{"compound": "Nb5Cr4Al", "space_group": "P4/mmm", "method": "DFT-r2SCAN", "EFG Vzz (Al) [×10²¹ V/m²]": -0.53, "Al quadrupolar asymmetry parameter ηQ": 0.00, "modulus of the aluminum nuclear quadrupole coupling e²Qq/h [MHz]": 1.89, "highest NQR transition frequency for Al [MHz]": 0.568}